[PBEsol] Y2CSe(11-20) surface [R-3m, #166], 3.7 Å film: ionization potential = 3.38 eV
[r2SCAN] TiSiN2O(010) surface [Cc, #9], 8.7 Å film: ionization potential = 5.27 eV
[rVV10] Si2GeSn(11-20) surface [P3m1, #156], 4.1 Å film, hydrogen-capped: ionization potential = 5.54 eV
[PBE] PbSnSSe [R3m], (11-20) surface, 6.4 Å film: ionization potential = 4.38 eV
[PBE+D3(BJ)] Ga5As3Sb2(010) surface [Cm, #8], 6.3 Å film: ionization potential = 4.76 eV
[PBE] Cd2AsCl [P3m1], (11-20) surface, 4.5 Å film: ionization potential = 5.49 eV
[PBEsol] Sb4SSe5, free-standing 2D crystal: ionization potential = 5.35 eV
[LDA] 4H-silicon carbide(10-10) surface, 5.4 Å film, hydrogen-capped: ionization potential = 5.07 eV